{"formula": "C1 Si5", "sg": "I-4m2", "case": "uniaxial strain ∥ [001]: +2%, transverse dimensions constant", "xc": "r²SCAN", "average distance from each atom to its closest neighbor [Å]": 2.182, "minimum distance from C to its nearest neighbors [Å]": 2.062, "d_max from C to its first coordination shell [Å]": 2.062}
{"formula": "Ge2 Se1 Te1", "sg": "Cm", "case": "+1.2% [100]/[010] shear strain", "xc": "r²SCAN", "average distance from each atom to its closest neighbor [Å]": 2.662, "minimum distance from Se to its nearest neighbors [Å]": 2.609, "d_max from Se to its first coordination shell [Å]": 3.253}
{"formula": "C1 N2 Nb2 Ta1", "sg": "Immm", "case": "under biaxial strain of +3% in the (001) plane, other dimensions fixed", "xc": "GGA-PBEsol", "average distance from each atom to its closest neighbor [Å]": 2.204, "minimum distance from Ta to its nearest neighbors [Å]": 2.217, "d_max from Ta to its first coordination shell [Å]": 2.265}
{"formula": "Au1 In1 Sb2", "sg": "P3m1", "case": "in the InGaSb2 lattice", "xc": "GGA-PBE", "average distance from each atom to its closest neighbor [Å]": 2.746, "average nearest-neighbor distance at the 4-coordinate Au site [Å]": 2.722}
{"formula": "Ge1 Pt3 Si1", "sg": "Cmcm", "case": "under biaxial strain of -3% in the (001) plane, other dimensions fixed", "xc": "r²SCAN", "average distance from each atom to its closest neighbor [Å]": 2.478, "minimum distance from Ge to its nearest neighbors [Å]": 2.489, "d_max from Ge to its first coordination shell [Å]": 2.547}
{"formula": "cubic cesium lead bromide", "sg": "Pm-3m", "case": "+1.5% [110]/[001] shear strain", "xc": "GGA-PBEsol", "average distance from each atom to its closest neighbor [Å]": 3.180, "minimum distance from Cs to its nearest neighbors [Å]": 4.137, "d_max from Cs to its first coordination shell [Å]": 4.181}
{"formula": "NbWTi2O8", "sg": "Immm", "case": "+4.5% uniaxial strain along [100], other dimensions held", "xc": "r²SCAN", "average distance from each atom to its closest neighbor [Å]": 2.008, "minimum distance from Ti to its nearest neighbors [Å]": 2.000, "d_max from Ti to its first coordination shell [Å]": 2.031}
{"formula": "Al3 Co1 Ni2", "sg": "P4/mmm", "case": "under biaxial strain of +2% in the (001) plane, other dimensions fixed", "xc": "GGA-PBEsol", "average distance from each atom to its closest neighbor [Å]": 2.501, "minimum distance from Al to its nearest neighbors [Å]": 2.484, "d_max from Al to its first coordination shell [Å]": 2.914}
{"formula": "Mo1 S2 Se6 W3", "case": "2D form, under an in-plane biaxial strain of +2%", "xc": "GGA-PBEsol", "average distance from each atom to its closest neighbor [Å]": 2.471, "vertical distance between the top and bottom atoms [Å]": 3.348, "minimum distance from S to its nearest neighbors [Å]": 2.410, "d_max from S to its first coordination shell [Å]": 2.419}
{"formula": "MgZnS2", "sg": "P4/mmm", "case": "on the lattice of MgZnSe2", "xc": "GGA-PBE", "average distance from each atom to its closest neighbor [Å]": 2.721, "average nearest-neighbor distance at the 6-coordinate S site [Å]": 2.722}
{"formula": "S3 Se7 Sn5", "sg": "Cm", "case": "+6.75% [010]/[100] shear strain", "xc": "PBE+D3(BJ)", "average distance from each atom to its closest neighbor [Å]": 2.644, "minimum distance from Se to its nearest neighbors [Å]": 2.680, "d_max from Se to its first coordination shell [Å]": 2.768}
{"formula": "Cd2 F6 Sr1", "sg": "P-3m1", "case": "in the SrCa2F6 lattice", "xc": "GGA-PBEsol", "average distance from each atom to its closest neighbor [Å]": 2.341, "average nearest-neighbor distance at the 8-coordinate Cd site [Å]": 2.366}